Simulation summary

Task: estimate the GAM result for ZnMg3CsPAs2 (Pmm2) (-1.5% (010) biaxial strain).
Answer: atomic volume 26 Å^3/atom

Task: estimate the r²SCAN result for Ag7Pt3 (C2/m) (+0.75% (001) biaxial strain).
Answer: atomic volume 17 Å^3/atom